DFT results

1. α-cristobalite SiO2(101) slab with 4.9 single Si–OH groups per square nanometer of surface, reaction O-AlMe2* + Me2NNH2 → O-AlMe(NHNMe2)* + CH4 (co-reactant's ligand exchange; following O-H* + AlMe3 → O-AlMe2* + CH4; the grafted Al is bonded to one O and one OH of the surface), 1.63 nm² cell: r2SCAN+rVV10 position of the slab's highest filled level on the vacuum scale prior to the reaction step -6.67 eV, vacuum-aligned lowest empty level of the slab before the surface reaction -1.56 eV, Δμz per cell at the TS relative to the surface before reaction (z along the outward normal) 0.81 e Å